{"compound": "La2AuIn", "space_group": "Fm-3m, No. 225", "method": "r2SCAN", "stiffness coefficient c11 [GPa]": 71.4, "stiffness coefficient c12 [GPa]": 50.2, "stiffness coefficient c44 [GPa]": 16.6}
{"compound": "Bi2PtIrO8", "space_group": "P2/m", "method": "r2SCAN", "Bi-site Vzz [×10²¹ V/m²]": 9.71, "electric field gradient asymmetry η at the bismuth nucleus": 0.63, "Bi quadrupolar coupling magnitude [MHz]": 99.0, "max. NQR freq. (Bi) [MHz]": 16.0}
{"compound": "SrAg2(CO3)2", "space_group": "P-3", "method": "r2SCAN + SOC", "Eg (r2SCAN+SOC) [eV]": 2.69}
{"compound": "CaSe2", "space_group": "C2/c", "method": "r2SCAN+rVV10", "stiffness coefficient c46 [GPa]": 1.3}
{"compound": "LiNpCu2P2", "space_group": "P-3m1, No. 164", "method": "r2SCAN", "ε″ (interband, 0.5 eV)": 10, "ε″ (interband, 0.75 eV)": 11, "ε″ (interband, 1 eV)": 12, "ε″ (interband, 1.25 eV)": 13, "ε″ (interband, 1.5 eV)": 15, "ε″ (interband, 2 eV)": 15}
{"compound": "Cu3Cr4S8", "space_group": "R3m", "method": "r2SCAN", "stiffness coefficient c11 [GPa]": 143, "stiffness coefficient c12 [GPa]": 51.6, "stiffness coefficient c13 [GPa]": 58.3, "stiffness coefficient c33 [GPa]": 154, "stiffness coefficient c44 [GPa]": 29.7, "stiffness coefficient c14 [GPa]": 3.1}
{"compound": "TmPtIn", "space_group": "P-62m, No. 189", "method": "r2SCAN", "mean Tm Bader volume [Å³]": 15.4, "mean Pt Bader volume [Å³]": 26.9, "mean In Bader volume [Å³]": 20.6}
{"compound": "Ca4BiO(PO4)3", "space_group": "P21/m, No. 11", "method": "r2SCAN shifted to the HSE06 gap", "photon energy hν at the 1 per micron onset of direct absorption [eV]": 5.65, "calculated offset of the absorption onset above the band gap [eV]": 0.34, "photon energy hν at the 10 per micron onset of direct absorption [eV]": 5.78, "coefficient of direct absorption for 589 nm light [per μm]": 0.00, "ideal solar cell efficiency for a 0.5 μm thick absorber with direct absorption only [%]": 0.0}